Simulation summary

| Crystal | Space group | System | Functional | Remark | Average electron effective mass [mₑ] | measured |
|---|---|---|---|---|---|---|
| tetragonal perovskite BTO | - | -2.4% biaxial strain in the (110) plane | DFT (PBEsol) | - | 0.59 | unstrained BaTiO3 (P4mm): electron mass = 6.5 m_e |
| Sn2HfGeO8 | #8 | - | DFT (PBE) | - | 0.32 | - |
| Cs2HgCl4 | P21 | -1.6% biaxial strain in the (010) plane | DFT (PBEsol) | - | 0.63 | - |
| Ti3CaBa2O9 | #164 | on the lattice of Ba2SrTi3O9 | DFT (r2SCAN) | - | 0.63 | - |
| SnSiS4 | #82 | - | DFT (PBEsol) | - | 0.40 | - |
| MoW3Te8 | #187 | +1.2% uniaxial strain along [11-20] | DFT (PBEsol) | doubtful | 0.47 | - |
| TaCu3As2I2 | #35 | +0.75% biaxial strain in the (010) plane | DFT (PBEsol) | - | 1.27 | - |
| Al7P2As5 | #160 | - | DFT (PBE) | - | 0.33 | - |
| Zn2CdMgSe4 | #8 | - | DFT (PBEsol) | - | 0.11 | - |
| SiGe2N4 | #11 | - | mBJ | - | 0.37 | - |
| In5Cl9 | #167 | - | DFT (PBEsol) | - | 0.54 | - |
| 3C-SiC | F-43m | +3.6% shear strain between [001] and [110] | DFT (PBEsol) | doubtful | 0.29 | unstrained SiC (zincblende, F-43m): electron mass = 0.31 m_e |
| HfHgCu2S4 | #121 | - | DFT (PBE) | - | 0.44 | - |
| chalcopyrite BeSiN2 | I-42d | -1.6% uniaxial strain along [001] | mBJ | - | 0.39 | - |
| Zn5SSe3Te | Imm2 | - | DFT (PBEsol) | - | 0.10 | - |
| Al3GaN4 | #156 | - | DFT (PBEsol) | - | 0.27 | - |
| In6P5As | C222 | - | DFT (PBEsol) | - | 0.03 | - |
| AlGaP2 | #8 | +2.4% uniaxial strain along [010], other dimensions held | DFT (r2SCAN) | - | 0.34 | - |
| lithium iodide (LiI) | #186 | - | DFT (PBEsol) | - | 0.33 | - |
| SnSi3O8 | #143 | +3% biaxial strain in the (0001) plane | DFT (r2SCAN) | - | 0.76 | - |
| ScAg3F2Cl4 | #139 | on the lattice of Na3ScF2Cl4 | DFT (r2SCAN) | - | 0.60 | - |
| sodium bismuthate(V) (NaBiO3) | #148 | on the lattice of NaNbO3 | DFT (LDA) | - | 0.36 | - |
| Sc2YLaO6 | #8 | +2% biaxial strain in the (001) plane | vdW-DF-cx | - | 1.47 | - |
| sodium tetrafluoroaurate (NaAuF4) | #140 | +2% biaxial strain in the (110) plane, other dimensions held | DFT (PBE) | doubtful | 2.80 | - |
| Si2GeO6 | #21 | -1% biaxial strain in the (001) plane | DFT (r2SCAN) | - | 0.54 | - |
| defect chalcopyrite mercury gallium selenide | - | - | DFT (PBEsol) | - | 0.10 | - |
| PdFeAs2Se2 | #4 | at 10 GPa | DFT (PBEsol) | - | 1.07 | - |
| SnSi4C5 | #160 | +2.25% shear strain between [1-100] and [0001] | DFT (PBE) | - | 0.39 | - |
| In4Se3S | #8 | - | DFT (LDA) | - | 0.07 | - |
| LuCsC2O6 | #15 | - | DFT (PBE) | - | 1.01 | - |
| SrLi4Se2Br2 | #123 | +1.5% uniaxial strain along [110] | PW91 | - | 0.43 | - |
| Al2Ga2AsP3 | #42 | +2% uniaxial strain along [010], other dimensions held | rSCAN | - | 0.19 | - |